a hole-induced peroxide defect (self-trapped holes, net charge +2) in amorphous InGaZnO4 generated by melt quenching at 270 K/ps (mean over sites at the top of the valence band) was studied in HSE06 (relaxed in HSE06) (remark: a learned potential made the glass; not checked against measurements, and a related check on crystals missed; the sites that gave a value needn't be typical), where its E_c − ε(2+/+) equals 1.66 eV and its ε(2+/+) − E_v equals 0.92 eV.